Computed values

With r2SCAN, we obtain for LaPdGe2Si (space group I4mm) (+2% biaxial strain parallel to (100), zero out-of-plane strain) (remark: without LO-TO splitting) a highest optical phonon frequency at Γ of 311 cm⁻¹.